MoOF₄* → MoOF₃* + F* on Mo(110) precovered with 10.7 O/nm², A = 1.12 nm² by harmonic transition-state theory on RPBE//rev-vdW-DF2 (remark: the layer has a lower arrangement that the search missed; the layer rearranges into a higher form than its reference, and a lower one may exist) => common logarithm of the reaction probability per surface collision from the gas phase at 300 °C, layer blocking not included -6.9
CH₃CH(CH₃)OH* → CH₃CH(CH₃)O* + H* on Ru(0001) precovered with 1.3 dmpd nm⁻², 1.59 nm² cell, dmpd: 2,4-dimethylpentadienyl by harmonic transition-state theory on optB88-vdW//rev-vdW-DF2 (remark: the same calculation in rev-vdW-DF2 missed its lab check on clean surfaces' barriers; any barrier to entering the layer is left out; may be too fast, as any rise to the separated fragments isn't counted) => common logarithm of the reaction probability per surface collision from the gas phase at 300 °C, layer blocking not included -0.5
HCOOH* → HCO* + OH* on CH₂CHCH₂/Ir(211) (CH₂CHCH₂ precoverage = 1.8 nm⁻²), A = 1.09 nm² by harmonic transition-state theory on optB88-vdW//rev-vdW-DF2 (remark: the same calculation in rev-vdW-DF2 missed its lab check on clean surfaces' barriers; any barrier to entering the layer is left out) => common logarithm of the reaction probability per surface collision from the gas phase at 300 °C, layer blocking not included -0.1
NH₃* → NH₂* + H* on Rh(111) precovered with 11.9 F/nm², A = 1.01 nm² by harmonic transition-state theory on optB88-vdW//rev-vdW-DF2 (remark: the same calculation in rev-vdW-DF2 missed its lab check on clean surfaces' barriers; any barrier to entering the layer is left out) => common logarithm of the reaction probability per surface collision from the gas phase at 300 °C, layer blocking not included -6.5